Within B2GP-PLYP-D3(BJ)//ωB97X-D3(BJ), the gas-phase dissociation ClCN → CN + Cl (parent molecule: cyanogen chloride) (remark: not checked against measurements) is found to have a bond dissociation energy (BDE) at 0 K of 4.48 eV.
I atom loss from gaseous CrI3 to form CrI2 was studied in r2SCAN-D4//ωB97X-D3(BJ) (remark: not checked against measurements; includes a large, rough spin-orbit shift), where its bond dissociation energy (BDE) at 0 K equals 1.91 eV.
H atom loss from gaseous C2HCl3 to form CCl2CCl (parent molecule: trichloroethylene) was studied in PBE0-D3(BJ)//ωB97X-D3(BJ) (remark: not checked against measurements), where its bond dissociation energy (BDE) at 0 K equals 4.54 eV.
Within ωB97M-V//ωB97X-D3(BJ), the gas-phase dissociation CHFI → CFI + H (remark: not checked against measurements) is found to have a bond dissociation energy (BDE) at 0 K of 3.33 eV.
Within r2SCAN-D4//ωB97X-D3(BJ), the gas-phase dissociation GaMe(NEt2) → GaMe + NEt2 (remark: not checked against measurements) is found to have a bond dissociation energy (BDE) at 0 K of 1.54 eV.
the gas-phase dissociation PMe2(NHMe) → PMe2 + NHMe was studied in CCSD(T)//ωB97X-D3(BJ) (remark: not checked against measurements), where its bond dissociation energy (BDE) at 0 K equals 3.22 eV.
the gas-phase dissociation GaH(NEtMe) → GaH + NEtMe was studied in PBE0-D3(BJ)//ωB97X-D3(BJ) (remark: not checked against measurements), where its bond dissociation energy (BDE) at 0 K equals 1.61 eV.
Br atom loss from gaseous SiFBrI to form SiFI was studied in CCSD(T)//ωB97X-D3(BJ) (remark: not checked against measurements), where its bond dissociation energy (BDE) at 0 K equals 2.08 eV.
the gas-phase dissociation SiCl2(NMe2) → SiCl(NMe2) + Cl was studied in B2GP-PLYP-D3(BJ)//ωB97X-D3(BJ) (remark: not checked against measurements), where its bond dissociation energy (BDE) at 0 K equals 2.67 eV.
the gas-phase dissociation Ga(NHMe)3 → Ga(NHMe)2 + NHMe was studied in PBE0-D3(BJ)//ωB97X-D3(BJ) (remark: not checked against measurements), where its bond dissociation energy (BDE) at 0 K equals 3.33 eV.
Within r2SCAN-D4//ωB97X-D3(BJ), the gas-phase dissociation Hf(OEt)4 → Hf(OEt)3 + OEt (remark: not checked against measurements; a structure keeps a stray imaginary mode) is found to have a bond dissociation energy (BDE) at 0 K of 4.82 eV.
the loss of SiCl3 from Sn(SiCl3)Cl3 to give SnCl3 in the gas phase was studied in ωB97M-V//ωB97X-D3(BJ) (remark: not checked against measurements), where its bond dissociation energy (BDE) at 0 K equals 2.63 eV.
Within ωB97M-V//ωB97X-D3(BJ), the gas-phase dissociation tBu-dad → (CH3)3CNCHCNC(CH3)3 + H (parent molecule: 1,4-di-tert-butyl-1,4-diazabutadiene) (remark: not checked against measurements) is found to have a bond dissociation energy (BDE) at 0 K of 3.98 eV.
Within CCSD(T)//ωB97X-D3(BJ), the gas-phase dissociation SnMe3(OH) → SnMe2(OH) + CH3 (remark: not checked against measurements) is found to have a bond dissociation energy (BDE) at 0 K of 2.97 eV.
F atom loss from gaseous Si(GeH3)F3 to form Si(GeH3)F2 was studied in B2GP-PLYP-D3(BJ)//ωB97X-D3(BJ) (remark: not checked against measurements), where its bond dissociation energy (BDE) at 0 K equals 6.76 eV.
the gas-phase dissociation InMe(OSiH3) → InMe + SiH3O was studied in B2GP-PLYP-D3(BJ)//ωB97X-D3(BJ) (remark: not checked against measurements), where its bond dissociation energy (BDE) at 0 K equals 2.82 eV.
the gas-phase dissociation ZnPh2 → ZnPh + Ph was studied in B2GP-PLYP-D3(BJ)//ωB97X-D3(BJ) (remark: not checked against measurements), where its bond dissociation energy (BDE) at 0 K equals 3.61 eV.
Within CCSD(T)//ωB97X-D3(BJ), vapor-phase W(OH) splitting into one tungsten atom and OH (remark: not checked against measurements; includes a large, rough spin-orbit shift; a ground state's spin is unsure) is found to have a bond dissociation energy (BDE) at 0 K of 4.48 eV.
the gas-phase dissociation MoF3Cl2 → MoF2Cl2 + F was studied in PBE0-D3(BJ)//ωB97X-D3(BJ) (remark: not checked against measurements), where its bond dissociation energy (BDE) at 0 K equals 3.59 eV.
Within ωB97M-V//ωB97X-D3(BJ), the loss of OCH2CF3 from AlCl2(OCH2CF3) to give AlCl2 in the gas phase (remark: not checked against measurements) is found to have a bond dissociation energy (BDE) at 0 K of 5.09 eV.
Cl atom loss from gaseous TaCl5(PH3) to form TaCl4(PH3) was studied in PBE0-D3(BJ)//ωB97X-D3(BJ) (remark: not checked against measurements), where its bond dissociation energy (BDE) at 0 K equals 3.65 eV.
Within B2GP-PLYP-D3(BJ)//ωB97X-D3(BJ), the gas-phase dissociation ZnEt(SMe) → ZnEt + SMe (remark: not checked against measurements) is found to have a bond dissociation energy (BDE) at 0 K of 3.28 eV.
Within PBE0-D3(BJ)//ωB97X-D3(BJ), the gas-phase dissociation ZrCp2 → ZrCp + Cp (remark: not checked against measurements; a ground state's spin is unsure) is found to have a bond dissociation energy (BDE) at 0 K of 4.73 eV.
the loss of CO from RuCl2(CO) to give RuCl2 in the gas phase was studied in ωB97M-V//ωB97X-D3(BJ) (remark: not checked against measurements), where its bond dissociation energy (BDE) at 0 K equals 1.13 eV.
Within PBE0-D3(BJ)//ωB97X-D3(BJ), the gas-phase dissociation MoO(acac) → MoO + acac (acac: acetylacetonato) (remark: not checked against measurements; a ground state's spin is unsure) is found to have a bond dissociation energy (BDE) at 0 K of 4.99 eV.
Within B2GP-PLYP-D3(BJ)//ωB97X-D3(BJ), the gas-phase dissociation Pt(OAc) → Pt + OAc (remark: not checked against measurements; a ground state's spin is unsure) is found to have a bond dissociation energy (BDE) at 0 K of 2.92 eV.
Within CCSD(T)//ωB97X-D3(BJ), the gas-phase dissociation Te(SiMe3)F → TeF + SiMe3 (remark: not checked against measurements) is found to have a bond dissociation energy (BDE) at 0 K of 2.81 eV.
Within PBE0-D3(BJ)//ωB97X-D3(BJ), Cl atom loss from gaseous SiCl2(NH2) to form SiCl(NH2) (remark: not checked against measurements) is found to have a bond dissociation energy (BDE) at 0 K of 2.86 eV.
Within CCSD(T)//ωB97X-D3(BJ), the gas-phase dissociation Zr(NMe2)(OH) → Zr(NMe2) + OH (remark: not checked against measurements; a ground state's spin is unsure) is found to have a bond dissociation energy (BDE) at 0 K of 5.40 eV.
the dissociation of gaseous MgBr into Mg and Br atoms was studied in CCSD(T)//ωB97X-D3(BJ) (remark: not checked against measurements), where its bond dissociation energy (BDE) at 0 K equals 2.59 eV.
Within r2SCAN-D4//ωB97X-D3(BJ), the gas-phase dissociation nPrSH → CH3CH2CHSH + H (parent molecule: 1-propanethiol) (remark: not checked against measurements) is found to have a bond dissociation energy (BDE) at 0 K of 3.73 eV.
the gas-phase dissociation Ti(NH2)3(NMe2) → Ti(NH2)2(NMe2) + NH2 was studied in r2SCAN-D4//ωB97X-D3(BJ) (remark: not checked against measurements), where its bond dissociation energy (BDE) at 0 K equals 3.68 eV.